Within harmonic transition-state theory on r²SCAN+rVV10//rev-vdW-DF2, the reaction Ru(acac)2(CO)2* + O* → Ru(CH3C(O)CHC(CH2)O)(acac)(CO)2* + OH* on Ru(10-15) (acac: acetylacetonate) (remark: the same calculation in rev-vdW-DF2 missed its lab check on barriers; a lower path, on which other bonds change too, may exist) is found to have a log10 of the forward rate constant in s⁻¹ (200 °C, per site at unit coverages) of -1.1, a log10 of the forward rate constant in s⁻¹ (300 °C, per site at unit coverages) of 1.2, a log10 of the forward rate constant in s⁻¹ (400 °C, per site at unit coverages) of 2.9 and a log10 of the backward rate constant in s⁻¹ (300 °C, per site at unit coverages) of -16.2.
one Sc atom on free-standing monolayer 1H-NbS2 with two S vacancies, one in each face and as close as they can be was studied in r²SCAN+rVV10 on rev-vdW-DF2 geometries (remark: this method missed its lab check; noisy, as this method makes the sheet falsely magnetic; a lower state that displaces an atom of the sheet isn't counted; a site away from the opening is lower), where its binding energy (at its deepest site, against the free atom, positive if bound) equals 6.19 eV and its energy relative to an adatom on the pristine sheet (at its deepest site) equals 0.50 eV.